[HISS] SiO2/Si(001) interface, Si dangling bond (backed by three Si, a model of the Pb1 centre) with Al in place of the Si near the interface, located in Si, interface 2 at a distance of 0.7 Å (remark: one site in one model; shallow levels aren't counted): Fermi-level-independent charge state within the band gap of Si = 0.00 e
[harmonic transition-state theory on r²SCAN+rVV10//rev-vdW-DF2] the reaction SiH2Cl2* → SiH2Cl* + Cl* on Si-terminated C54-TiSi2(111) precovered with 10.3 Cl per nm², 1.36 nm² cell (remark: the same calculation in rev-vdW-DF2 missed its lab check on clean surfaces' barriers; the layer has a lower arrangement that the search missed; the surface itself rearranges; counts from the reactant's rearranged layer; may include a further rebuilding of the surface; only an estimate, as no saddle converged): common logarithm of the reaction probability per surface collision from the gas phase at 300 °C, layer blocking not included = -32.3
[LAK on r²SCAN geometries] non-crystalline InGaZnO4 formed by cooling at 270 kelvin per picosecond, In atom (bonded to 5 O; 3.42 Å from the defect) at interstitial H (charge -1; as a hydroxyl; nearest metals Ga at 2.2 Å, In at 2.6 Å, In at 2.6 Å, Zn at 2.9 Å and In at 3.4 Å) (remark: such values missed their lab check, which had only other elements; a learned potential made the glass; it may ionize in a larger cell; metals trap two of the electrons, and in HSE06 such forms are almost never as stable as charge +1): nuclear quadrupole interaction constant C_Q(¹¹⁵In) = 170 MHz
[HSE06 (partly with r²SCAN force constants) + T-matrix and Boltzmann transport] monoclinic zirconia, point defect Mg_{Zr}, charge state -2, free-carrier scattering neglected, defect concentration 1 × 10²⁰ cm⁻³ (remark: the same calculation in r2SCAN missed its lab check on dopants that give free carriers; the host's anharmonic force constants fit less well than usual): mode-averaged phonon scattering rate at 1.5 THz due solely to defect-induced mass disorder = 0.24 ns⁻¹, mode-averaged phonon scattering rate at 2 THz due solely to defect-induced mass disorder = 0.72 ns⁻¹, mode-averaged phonon scattering rate at 3 THz due solely to defect-induced mass disorder = 3.9 ns⁻¹, mode-averaged phonon scattering rate at 4 THz due solely to defect-induced mass disorder = 13 ns⁻¹, mode-averaged phonon scattering rate at 6 THz due solely to defect-induced mass disorder = 55 ns⁻¹, mode-averaged phonon scattering rate at 8 THz due solely to defect-induced mass disorder = 57 ns⁻¹
[CCSD(T)//PBE0-D3(BJ)] the gas-phase reaction TeMe(SH) → TeMe + SH (remark: not checked against measurements; spin-orbit coupling is treated only roughly): enthalpy of bond dissociation at 298 K = 214.5 kJ/mol
[r²SCAN+rVV10] strained Si0.5Ge0.5(001)-(2×1):H, lattice-matched in plane to Si (−2.0%), with the reaction site excluded from the H coverage, reaction Ge2H6(g) → GeH3* + GeH3* (dissociative adsorption; GeH3 goes to the Si atom and GeH3 to the Ge atom) at the two atoms of one dimer (bare Si and bare Ge), cell cross-section 2.36 nm² parallel to the surface (remark: this method missed its lab check on barriers; a lower path may exist; one random arrangement of the alloy; other bonds change too; the product isn't quite the equation's): reverse barrier height E_b,rev = 1.18 eV
[PBEsol on HSE06 geometries] amorphous InGa3Zn2O8 capped with amorphous HfO2, mean line of the regular Ga atoms inside the amorphous InGa3Zn2O8 in a stack (remark: one small model of the interface): RMS deviation of per-atom initial-state Ga 2p shifts from their mean = 0.29 eV
[HSE06 (partly with r²SCAN force constants) + T-matrix and Boltzmann transport] zinc-blende AlP (space group F-43m), Sn on Al's site, charge +1, no free-carrier scattering, 1e20 defects/cm³ (remark: the same calculation in r2SCAN missed its lab check on dopants that give free carriers; the defect's scattering is probably a little low): lattice thermal conductivity reduction at room temperature = 56 %, increase in thermal resistivity at room temperature = 12 m K/kW
[r²SCAN ΔSCF] tetragonal rutile tin dioxide, point defect Ca_{Sn}, charge -2, atom: O with 2 Sn at 1.97 to 1.99 Å and 1 Ca at 2.25 Å, 2.2 Å from the defect (remark: such values missed their lab check): O 1s core-electron binding energy shift (ΔCEBE) relative to the pristine lattice = -1.62 eV, initial-state term of ΔE_B(O 1s) (defective minus perfect crystal) = -1.79 eV, final-state relaxation contribution to the O 1s BE shift from the perfect-lattice value = 0.17 eV
[ωB97M-V/C-PCM//B3LYP-D4] Ge-Si bond oxidation in SiGe (modeled as a GeF3-SiH3 cluster) by peracetic acid (PAA) in aqueous solution, multistep oxidation in 1 M etchant with 3 extra explicit solvent waters (remark: this method missed its lab check; the change with temperature is unreliable; ωB97M-V's barriers for Ge and SiGe are far above those from measured etch rates): log10(k_Eyring/s⁻¹) per bond at 80 °C with 1 mol/L etchant = 1.0
[PBEsol ΔSCF on r²SCAN+rVV10 geometries] dried amorphous SiO2 surface with strained, exposed Si and a free OH density of 1.4 nm⁻², Si atom (in Cl5Si2; bonded to 2 Cl and Si, and to O of the surface) of reacted Si2Cl6 (split into Cl5Si2 (on O) and Cl (on Si)), surface coverage 0.69 nm⁻² (remark: its lab check passed, but had no case like this; one small patch, and a learned potential made the glass; the surface is metastable, as it has a lower form; other products may be lower): E_B(Si 2p3/2) (adsorbate-free surface E_vac = 0, calibrated to one experimental line) = 108.39 eV, Si 2p3/2 BE shift from the substrate signal = -0.18 eV
[DD-r²SCAN] monoclinic hafnium oxide, La_{Hf}-V_{O} associate, 3-coordinate O site, mean O–Hf bond length 2.08 Å, spin-only moments 1 μB (charge 0) and 0 μB (charge -1) (remark: the host also self-traps holes; such values missed their lab check): 0 K emission peak width (FWHM) for capture of a VBM hole by the -1 charge state = 0.48 eV
[HSE06 ΔSCF] Si3N4/Al0.25Ga0.75N stack with interfaces on the polar Al0.25Ga0.75N faces, mean line of the regular Al atoms inside the Al0.25Ga0.75N in a stack (remark: one small model of the interface): Al 2p BE referenced to the Al0.25Ga0.75N VBM (calibrated to a single experimental peak) = 71.43 eV
[PBEsol + Landauer transport] NiAl (CsCl-type) Σ9[1-10](221) STGB with Si on Ni sites, solute concentration per unit boundary area: 4.06 nm⁻² (remark: the same calculation in r2SCAN missed its lab check on pure metals' clean boundaries; a lower structure may exist; may not be converged): ΔRA relative to the clean boundary = 0.010 fΩ m², AR = 1.08 fΩ m², ⟨R⟩, average electron reflection probability = 53.3 %, Landauer G/A = 0.4962 ×10¹⁵ S/m²
[rev-vdW-DF2 on r²SCAN+rVV10 geometries] organosilicate glass (SiCOH) with 25% of the bridging O atoms replaced by CH2 (Si32C16O48H32 supercell), reaction Si-C + H2O → Si-OH + H-C of one molecule with one Si-C bond, scission of a representative 1.86 Å bond, with 3 O and 1 C around the attacked silicon and 2 H and 2 Si around the leaving carbon, whose other bonds lie 106°, 109° and 117° from it (remark: barely checked against measurements; the glass is a bond-switching model; probably about 0.2 eV too low, to judge by coupled cluster on molecules): E_TS (vs. free gas + empty glass) = 1.91 eV, barrier to reaction from the molecule's energetically most favourable state beside the bond = 2.28 eV
[PBE0-D3(BJ)//ωB97X-D3(BJ)] the gas-phase dissociative ionization e⁻ + MoO3 → MoO2 + O⁺ + 2 e⁻ (remark: not checked against measurements): thermodynamic threshold energy at 0 K = 19.54 eV
[r²SCAN+rVV10] N2O precursor or reactant on an unpassivated β-Ga2O3(010) surface, adsorbed as the whole molecule, 0.73 per square nanometre (remark: the surface is metastable, as it has a lower form): total Bader charge summed over the adsorbate atoms, net of nuclear charge = 0.04 e, change in vacuum level on adsorption = -0.42 eV
[CCSD(T)//ωB97X-D3(BJ)] gaseous AlF(NH2)2, name: diamidofluoroaluminium (remark: not checked against measurements): adiabatic IP = 9.58 eV
[HSE06] diamond cubic Si (space group Fd-3m), S on Si's site next to a vacancy of Si, charge +1, spin 1/2, about Cs symmetry, nucleus: Si with 4 Si at 2.34 to 2.38 Å, 5.91 Å from the atom with the most spin, mean of 2 alike (remark: the isotropic part lacks core polarization): isotropic hyperfine interaction with the ²⁹Si nucleus = -19.3 MHz, ²⁹Si anisotropic hyperfine parameter b (with A∥ = a + 2b) = -3.38 MHz
[HSE06 on r²SCAN geometries] extra Cu atom in hydrogenated amorphous silicon carbide (SiC:H) with 42% H, in charge state -1, E_F = (E_VBM + E_CBM)/2, averaged over the most favourable site per cell (remark: not checked against measurements; the glass is a bond-switching model): E_sol (ref. free Cu atom) = -1.19 eV
[HISS + transition-state theory with a kT/h prefactor] regular Ge-Ge bond near the nitrided GeO2/Ge(001) interface, 1.1 Å into the Ge from interface 2, total charge 0, reaction: among the atoms of Ge-Ge + H2O, a step that breaks Ge-Ge and O-H and forms Ge-H and Ge-H (remark: one path at one site in one model; a more direct path may be much lower; not checked against measurements): log10(k_f/s⁻¹) with zero-point energy correction at 125 °C = -15.7, log10(k_f/s⁻¹) with zero-point energy correction at 400 °C = -3.8, log10 k_−1 (k_−1 in s⁻¹, reverse step, ZPE-corrected) at 125 °C = -3.8, log10 k_−1 (k_−1 in s⁻¹, reverse step, ZPE-corrected) at 400 °C = 3.3
[r²SCAN+rVV10] (010)-cut slab of θ-Al2O3 (C2/m) with 5 cationic layers and vacuum on both sides, indexed with a = 11.8 Å, b = 2.9 Å, c = 5.6 Å, no adsorbates (remark: not checked against measurements; it may have no barrier to the lower form; only metastable): mean bond distance from O to its 2 nearest-neighbor cations at the surface where the vacuum level is higher = 1.70 Å, mean Bader charge on O atoms coordinated to 2 cations on the higher-vacuum-level face = -1.62 e, mean bond distance from O to its 3 nearest-neighbor cations at the surface where the vacuum level is higher = 1.83 Å, mean Bader charge on O atoms coordinated to 3 cations on the higher-vacuum-level face = -1.66 e
[optB88-vdW//rev-vdW-DF2] Ni(CH3CH(CH3)NC(CH2)NCH(CH3)CH3)* dissociating to Ni* + CH3CH(CH3)NC(CH2)NCH(CH3)CH3* on NiSi(111) terminated by both Ni and Si (remark: the same calculation in rev-vdW-DF2 missed its lab check): energy barrier for the surface reaction from the adsorbed initial state = 0.71 eV
[r²SCAN+rVV10//rev-vdW-DF2] CH3CHO on the (10-15) surface of ruthenium (remark: the same calculation in rev-vdW-DF2 missed its lab check): E_ad (negative = bound) = -2.07 eV, E_f [CH4(g)/H2O(g)/H2(g) reference] = 0.80 eV
[PBEsol (partly with r²SCAN force constants) + T-matrix and Boltzmann transport] magnesium oxide (MgO), substitutional vanadium on the Mg site, neutral charge state, spin moment 3 μ_B, defect density 1×10²⁰ cm⁻³ (remark: the same calculation in r2SCAN missed its lab check; leaves out scattering by the defect's spin or reorientation): κ_lat at room temperature with the defects modeled as pure mass disorder = 48.0 W/(m·K), lattice thermal conductivity at room temperature with defect scattering from force-constant changes only = 52.0 W/(m·K)
[r²SCAN on r²SCAN+rVV10 geometries] bare Rh(111), P atom (bonded to 3 Rh of the surface) of reacted PCl3 (split into P (on Rh) and 3 × Cl (on Rh)), coverage 1.01 per nm² (remark: other products may be lower): Q_Bader of P (ground state) = 0.23 e, final-state Bader charge of P, including the core-hole charge = -0.21 e, screening electrons gained by the adsorbate with the core hole (Bader count, which overstates charge transfer) = 1.44
[r2SCAN] H at the asymmetric 60° grain boundary (-9 3 4)/(-5 -1 20) in C11b MoSi2, lowest arrangement found, 3.32 solute atoms per nm² (remark: not checked against measurements; the solute changed the boundary's structure): average segregation energy per solute atom relative to the most stable site in bulk MoSi2 (negative if bound) = -1.24 eV
[LAK on r²SCAN geometries] GaAs (F-43m) with Se on 1.56% of the As sites (3.4×10²⁰ cm⁻³), periodic array of neutral dopants, at the undoped r2SCAN lattice, no spin-orbit coupling (remark: not checked against measurements): free electrons per dopant = 1
[r²SCAN+rVV10//rev-vdW-DF2] reaction 1/2 [RhCl(CO)2]2(g) + 2 SiH2I2(g) → RhSi(s) + SiI4(g) + 2 CO(g) + 3/2 H2(g) + HCl(g) (remark: this method missed its lab check, putting depositions too far uphill): reaction energy without zero-point or thermal corrections = -0.07 eV, free energy of reaction, ΔG_r, at 200 °C and a partial pressure of 1 bar for each gas = -1.89 eV, free energy of reaction, ΔG_r, at 300 °C and a partial pressure of 1 bar for each gas = -2.23 eV, free energy of reaction, ΔG_r, at 400 °C and a partial pressure of 1 bar for each gas = -2.57 eV
[HSE06 ΔSCF on r²SCAN geometries] amorphous oxide with a metal composition of In:Ga:Zn = 5:1:6, O atom (neighbours Zn at 2.01 Å (which has 4 O), Zn at 2.04 Å (4 O), Zn at 2.06 Å (4 O), In at 2.08 Å (4 O); 2.42 Å from the defect) at an O vacancy holding one H (charge +1; as H on metal; the missing O was bonded to 2 In and 2 Zn; nearest metals Zn at 2.0 Å, In at 2.3 Å, Zn at 2.4 Å, In at 2.5 Å and Zn at 2.9 Å) (remark: not checked against measurements; a learned potential made the glass; without the cell's charged background, about 0.2 eV higher per unit of positive charge): ΔBE(O 1s) relative to the O mean in the defect-free film = 0.14 eV
[harmonic transition-state theory on optB88-vdW//rev-vdW-DF2] Ta(CH3)(NH2)Cl2(a) + H(a) → Ta(NH2)Cl2(a) + CH4(a) on an ε-TaN(10-11) slab terminated by N atoms (remark: the same calculation in rev-vdW-DF2 missed its lab check on barriers; a lower path, on which other bonds change too, may exist; a much lower path may exist): base-10 logarithm of the per-site forward rate constant in s⁻¹ at 200 °C and unit coverages = -5.2, base-10 logarithm of the per-site forward rate constant in s⁻¹ at 300 °C and unit coverages = -1.9, base-10 logarithm of the per-site forward rate constant in s⁻¹ at 400 °C and unit coverages = 0.5, log10 of the backward rate constant in site⁻¹ s⁻¹ at 300 °C and unit coverages = 1.0
[r²SCAN+rVV10] one Li atom on free-standing pristine monolayer h-BN, at 6% biaxial tension, at the transition state for passing through: deformation energy, E_def, of the 2D sheet = 5.27 eV